{"formula": "4-layer stack of InSe in AbbA CaaC AbbA BaaB stacking", "case": "stacking notation starts at the bottom, capitals mark anions", "xc": "HSE06-D3(BJ) on r2SCAN+rVV10 geometries", "remark": "not checked against measurements", "electrostatic potential offset between vacuum plateaus (top minus bottom) [mV]": -0.2, "out-of-plane polarization P_2D (positive upward) [pC/m]": -0.002}
{"formula": "MoSe2 (bottom)/H-MoSTe (top) bilayer with AbA CaC stacking and S-Mo-Te planes in ascending order", "case": "anion positions in capital letters, lowest plane first, strained to remove the lattice mismatch", "xc": "HSE06-D3(BJ) on r2SCAN+rVV10 geometries", "remark": "not checked against measurements", "electrostatic potential offset between vacuum plateaus (top minus bottom) [mV]": 1591.9}
{"formula": "antiparallel bilayer of CdI2-type ZnCl2 on H-MoTe2 in AbA CbA stacking", "case": "anion positions in capital letters, lowest plane first, strained to remove the lattice mismatch", "xc": "rev-vdW-DF2", "remark": "not checked against measurements", "electrostatic potential offset between vacuum plateaus (top minus bottom) [mV]": 132.4, "interlayer shear mode of rigid layers [cm⁻¹]": 13.2, "layer-breathing phonon frequency with the layers treated as rigid [cm⁻¹]": 29.0}
{"formula": "polar AbA BcB configuration of parallel bilayer MoSe2", "case": "stacking notation starts at the bottom, capitals mark anions", "xc": "rev-vdW-DF2", "remark": "not checked against measurements", "electrostatic potential offset between vacuum plateaus (top minus bottom) [mV]": -54.5, "interlayer shear mode of rigid layers [cm⁻¹]": 17.8, "layer-breathing phonon frequency with the layers treated as rigid [cm⁻¹]": 29.5, "valence-band splitting Δv(K) between the two highest bands [meV]": 59, "difference in mean electrostatic potential at the atomic sites (upper layer minus lower) [mV]": -51.8}
{"formula": "polar AbA BcB configuration of parallel bilayer WS2", "case": "biaxially strained by +2%, stacking written from the bottom layer up, anion sites capitalized", "xc": "HSE06-D3(BJ) on r2SCAN+rVV10 geometries", "remark": "not checked against measurements", "electrostatic potential offset between vacuum plateaus (top minus bottom) [mV]": -53.3}
{"formula": "parallel bilayer of SnS2 on ZrS2 in AbC CaB stacking", "case": "anion positions in capital letters, lowest plane first, strained to remove the lattice mismatch", "xc": "optB86b-vdW", "remark": "not checked against measurements", "electrostatic potential offset between vacuum plateaus (top minus bottom) [mV]": 127.1}
{"formula": "antiparallel bilayer of PtSe2 on ZrS2 in AbC CbA stacking", "case": "anion positions in capital letters, lowest plane first, strained to remove the lattice mismatch", "xc": "optB86b-vdW", "remark": "not checked against measurements", "electrostatic potential offset between vacuum plateaus (top minus bottom) [mV]": 245.3}
{"formula": "bilayer of α-In2Se3-type Ga2Se3 (fourfold side down) in AbBcA AcCbA stacking", "case": "stacking notation starts at the bottom, capitals mark anions", "xc": "HSE06-D3(BJ) on r2SCAN+rVV10 geometries", "remark": "not checked against measurements", "electrostatic potential offset between vacuum plateaus (top minus bottom) [mV]": -2624.3}